The reaction N-H* + MoCl5 → N-MoCl4* + HCl on amorphous Si3N4 with 4.3 NH2 and 4.3 NH per nm² (1.16 nm² cell, gas at 10 Pa) was studied in transition-state theory on r2SCAN+rVV10 (remark: this method missed its lab check on sticking probabilities; includes a surface proton's move; its edge-sharing tetrahedra may be unusually reactive; one patch of a glass that a learned potential made; the slab has a lower form), where its Arrhenius activation energy at 250 °C, relative to the adsorbed state equals 1.45 eV, its base-10 logarithm of the Arrhenius A factor for reaction from the adsorbed precursor state in s⁻¹ at 250 °C equals 12.4 and its log10 of the surface reaction rate constant relative to the adsorbed state, k in s⁻¹, T = 250 °C equals -1.5.